DFT results

formula	case	theory	result
AlN	vacancy–Mg complex (V_N–Mg_Al), charge -1, spin 1/2, about Cs symmetry, nucleus: Al with 3 N at 1.90 to 1.94 Å, 3.12 Å from the atom with the most spin, mean of 2 alike	HSE06	quadrupole coupling eQVzz/h of ²⁷Al 5.42 MHz; field-gradient asymmetry η 0.45; net spin on the atom (in its Voronoi cell) 0.134 electrons; net s spin on the atom (in its PAW sphere) 0.009 electrons; net p spin on the atom (in its PAW sphere) 0.021 electrons; net d spin on the atom (in its PAW sphere) 0.011 electrons
corundum (Al2O3)	Mo substitutional on Al (Mo_Al), charge -1, spin 1, about C3 symmetry, nucleus: Al with 6 O at 1.88 to 2.00 Å, 2.53 Å from the atom with the most spin	r2SCAN on HSE06 geometries	quadrupole coupling eQVzz/h of ²⁷Al -1.10 MHz; net spin on the atom (in its Voronoi cell) -0.010 electrons